wurtzite AlN (space group P63mc), Ru on Al's site, charge -2, 3 unpaired electrons by HSE06 -> distance from Ru to N (the nearest N) 2.15 Å, stretching force constant between Ru and N (the nearest N) 6.0 eV/Å², distance from Ru to N (the 2nd to 4th nearest N) 2.20 Å, stretching force constant between Ru and N (the 2nd to 4th nearest N) 5.7 eV/Å²